DFT results

1. Cd₃SeTe₂ (space group Imm2), (0 1 0) slab, film 20.6 angstroms in thickness: PBE mean distance to the nearest neighbour 2.730 Å, distance between the film's outermost nuclei 18.70 Å, shortest distance between two atoms 2.631 Å
2. CuO (space group P4₂/mmc), (1 0 1) slab, film 5.1 angstroms in thickness: PBE mean distance to the nearest neighbour 1.860 Å, distance between the film's outermost nuclei 3.595 Å, shortest distance between two atoms 1.834 Å